Computed values

VIr$_4$Pd$_3$ intermetallic in I4/mmm, tetragonal by PBEsol => atomic volume 14.0 Å^3/atom
Lu2TaNbN4O2 in Pm by HSE06 => atomic volume 12.7 Å^3/atom
FrRbNaSb in P-3m1 by vdW-DF-cx => atomic volume 43.6 Å^3/atom
La2Ag2ZnCd in P-3m1 by MACE-MPA-0 (machine-learned potential) => atomic volume 25.1 Å^3/atom
cesium yttrium thallium telluride (CsY$_2$TlTe$_4$) in P-6m2, hexagonal by r2SCAN => atomic volume 37.4 Å^3/atom
HgPb$_4$S$_3$Se$_2$ in I4/mmm, tetragonal by LDA => atomic volume 25.6 Å^3/atom
double perovskite barium manganese tungstate in Fm-3m, cubic by MACE-MPA-0 (machine-learned potential) (remark: not the ground state) => atomic volume 14.6 Å^3/atom
titanium platinum germanide (TiPtGe$_2$) in Pmc2$_1$, orthorhombic, [010] axis strained uniaxially by -3% by PBEsol => atomic volume 16.3 Å^3/atom
Ge13C3 in R3m by PBEsol => atomic volume 18.5 Å^3/atom
U$_2$Ni$_3$Al intermetallic in P6$_3$/mmc, hexagonal, [11-20] axis strained uniaxially by +0.8% by PBEsol => atomic volume 14.6 Å^3/atom
nitrosyl fluoride in P2$_1$2$_1$2$_1$, orthorhombic by vdW-DF3-opt2 => atomic volume 14.0 Å^3/atom
Ir$_2$Pt$_7$ intermetallic in P-31m, trigonal by AM05 => atomic volume 14.7 Å^3/atom